formula  symmetry  case  theory  remark  result
InGaSe₂  -  two-dimensional (2D) nanosheet  DFT (LDA)  -  calculated smallest direct gap 1.622 eV
KBiZr₂O₆  Pmm2  -  DFT-PBE  -  density 5.906 g/cm³; mean distance to the nearest neighbour 2.154 Å; lattice constant a 4.141 Å; lattice constant b 8.408 Å; lattice constant c 4.251 Å; mean distance from the Bi site to its 8 nearest neighbours 2.656 Å
ScCu₂  P6/mmm  3 GPa  DFT-PBEsol  -  calculated band gap 0.0 eV
cubic perovskite potassium niobate  -  -  GW (G₀W₀@PBE)  -  calculated band gap 2.3 eV
BiGaSe₂Te  P3m1  0.5 GPa  rev-vdW-DF2  -  volume 27 Å³ per atom
Cs₂AuInBr₆  P4/mmm  -  DFT-PBEsol  -  density 5.363 g/cm³; mean distance to the nearest neighbour 2.912 Å; lattice constant a 5.424 Å; lattice constant c 11.12 Å; mean distance from the Br site to its 2 nearest neighbours 2.735 Å
Ca₄Cl₅F₃  P4̄3m  -  HSE06@PBE  -  calculated band gap 6.5 eV
Cu2O  Pn-3m  -1.5% uniaxial strain along [111]  rigid-ion Morse (force field)  -  lowest optical phonon at the zone centre (negative if imaginary) -41.64 cm⁻¹
Fe₃Au₃O₈  R32  -  PET-OMat-S (machine-learned potential)  -  elastic constant C44 49.08 GPa
Li2PbGeSe4  I-4  -  PBE+D3(BJ)  -  electron effective mass 0.75 electron masses
TiTaW₂Co₁₂  Amm2  (001) in-plane biaxial strain of +0.75%  DFT-PBEsol  -  lattice constant a 5.061 Å; lattice constant b 7.154 Å; lattice constant c 9.999 Å; density 11.96 g/cm³; mean distance to the nearest neighbour 2.487 Å; shortest distance from Ti to its first shell of neighbours 2.494 Å
CdZn₄S₄Se  R3m  -  DFT-PBEsol  -  lattice constant a 3.885 Å; lattice constant c 48.01 Å; density 4.614 g/cm³; mean distance to the nearest neighbour 2.350 Å
Li₂PbTeO₆  R3  -  SevenNet-l3i5 (machine-learned potential)  -  bulk modulus 98 GPa
Fe₅NiO₈  R3̄m  (0001) in-plane biaxial strain of +1%  DFT-PBE  not the ground state  spin polarisation near the Fermi level -20.66 %; largest spin moment on one atom 3.838 μB; energy relative to the unstrained cell 1.109 meV/atom; mean in-plane stress, positive in tension 2.123 GPa
Sr₄NiV₂O₁₀  I4/mmm  -  PBE+U  -  largest spin moment on one atom 1.590 μB
SnGeO₄  Cmmm  -  HSEsol  -  calculated band gap 2.8 eV